DFT results

formula & case & functional & remark & result \\
\hline
an isolated pair of neutral He and Au atoms & lowest electronic state found, classical scattering by the repulsive part of the potential, by centre-of-mass energy & scalar-relativistic LDA & not checked against measurements & transport cross section at 100 eV 1.72 Å²; transport cross section at 300 eV 0.926 Å²; transport cross section at 1000 eV 0.407 Å²; transport cross section at 3000 eV 0.163 Å² \\
isolated neutral Zn–Au atom pair & CM-frame energies, classical scattering off the repulsive wall of the lowest electronic state found & scalar-relativistic ωB97M-V & not checked against measurements & transport cross section at 100 eV 4.68 Å²; transport cross section at 300 eV 3.00 Å²; transport cross section at 1000 eV 1.69 Å²; transport cross section at 3000 eV 0.947 Å² \\
isolated neutral Xe–Bi atom pair & CM-frame energies, classical scattering off the repulsive wall of the lowest electronic state found & scalar-relativistic ωB97M-V & not checked against measurements & transport cross section at 100 eV 6.66 Å²; transport cross section at 300 eV 4.21 Å²; transport cross section at 1000 eV 2.42 Å²; transport cross section at 3000 eV 1.34 Å² \\
isolated neutral N–Ne atom pair & CM-frame energies, classical scattering off the repulsive wall of the lowest electronic state found & scalar-relativistic MP2 & not checked against measurements & transport cross section at 100 eV 1.44 Å²; transport cross section at 300 eV 0.768 Å²; transport cross section at 1000 eV 0.323 Å²; transport cross section at 3000 eV 0.111 Å² \\
isolated neutral Ne–Si atom pair & CM-frame energies, classical scattering off the repulsive wall of the lowest electronic state found & scalar-relativistic ωB97M-V & not checked against measurements & transport cross section at 100 eV 2.20 Å²; transport cross section at 300 eV 1.27 Å²; transport cross section at 1000 eV 0.519 Å²; transport cross section at 3000 eV 0.207 Å² \\
an isolated pair of neutral Rh atoms & lowest electronic state found, classical scattering by the repulsive part of the potential, by centre-of-mass energy & scalar-relativistic MP2 & not checked against measurements; far from CCSD(T), as second order isn't enough & transport cross section at 100 eV 4.53 Å²; transport cross section at 300 eV 3.04 Å² \\
an isolated pair of neutral C and Mg atoms & lowest electronic state found, classical scattering by the repulsive part of the potential, by centre-of-mass energy & scalar-relativistic PBE0 & not checked against measurements & transport cross section at 100 eV 1.69 Å²; transport cross section at 300 eV 0.829 Å²; transport cross section at 1000 eV 0.338 Å²; transport cross section at 3000 eV 0.116 Å² \\
isolated neutral Fe–Te atom pair & CM-frame energies, classical scattering off the repulsive wall of the lowest electronic state found & scalar-relativistic PBE0 & not checked against measurements & transport cross section at 100 eV 4.47 Å²; transport cross section at 300 eV 2.81 Å²; transport cross section at 1000 eV 1.49 Å²; transport cross section at 3000 eV 0.791 Å² \\
an isolated pair of neutral Cr and Nb atoms & lowest electronic state found, classical scattering by the repulsive part of the potential, by centre-of-mass energy & scalar-relativistic ωB97M-V & not checked against measurements & transport cross section at 100 eV 3.51 Å²; transport cross section at 300 eV 2.32 Å²; transport cross section at 1000 eV 1.33 Å²; transport cross section at 3000 eV 0.683 Å² \\
isolated neutral He–Pd atom pair & CM-frame energies, classical scattering off the repulsive wall of the lowest electronic state found & scalar-relativistic PBE0 & not checked against measurements & transport cross section at 100 eV 1.50 Å²; transport cross section at 300 eV 0.788 Å²; transport cross section at 1000 eV 0.336 Å²; transport cross section at 3000 eV 0.121 Å² \\
an isolated pair of neutral Co and Rh atoms & lowest electronic state found, classical scattering by the repulsive part of the potential, by centre-of-mass energy & scalar-relativistic CCSD(T) & not checked against measurements; a point of its curve is missing; less sure, as one determinant describes the pair poorly & transport cross section at 100 eV 3.74 Å²; transport cross section at 300 eV 2.41 Å²; transport cross section at 1000 eV 1.37 Å²; transport cross section at 3000 eV 0.749 Å² \\
an isolated pair of neutral In and Pt atoms & lowest electronic state found, classical scattering by the repulsive part of the potential, by centre-of-mass energy & scalar-relativistic PBE0 & not checked against measurements & transport cross section at 100 eV 5.63 Å²; transport cross section at 300 eV 3.71 Å²; transport cross section at 1000 eV 2.14 Å²; transport cross section at 3000 eV 1.21 Å² \\
isolated neutral Ca–Tl atom pair & CM-frame energies, classical scattering off the repulsive wall of the lowest electronic state found & scalar-relativistic Hartree-Fock & not checked against measurements & transport cross section at 100 eV 5.00 Å²; transport cross section at 300 eV 2.98 Å²; transport cross section at 1000 eV 1.60 Å²; transport cross section at 3000 eV 0.834 Å² \\
isolated neutral Si–La atom pair & CM-frame energies, classical scattering off the repulsive wall of the lowest electronic state found & scalar-relativistic r2SCAN & not checked against measurements & transport cross section at 100 eV 4.54 Å²; transport cross section at 300 eV 2.60 Å²; transport cross section at 1000 eV 1.27 Å²; transport cross section at 3000 eV 0.607 Å² \\
isolated neutral Be–Pt atom pair & CM-frame energies, classical scattering off the repulsive wall of the lowest electronic state found & scalar-relativistic PBE0 & not checked against measurements & transport cross section at 100 eV 2.41 Å²; transport cross section at 300 eV 1.37 Å²; transport cross section at 1000 eV 0.645 Å²; transport cross section at 3000 eV 0.286 Å² \\
an isolated pair of neutral Zn and Nb atoms & lowest electronic state found, classical scattering by the repulsive part of the potential, by centre-of-mass energy & scalar-relativistic Hartree-Fock & not checked against measurements & transport cross section at 100 eV 4.18 Å²; transport cross section at 300 eV 2.54 Å²; transport cross section at 1000 eV 1.40 Å²; transport cross section at 3000 eV 0.755 Å² \\